Computed values

## Ta2CuZn3 in P63/mmc
r2SCAN results
average volume per atom: 14.3 A^3/atom

## BaLaGa3O7 in Cmm2
r2SCAN results
average volume per atom: 15.1 A^3/atom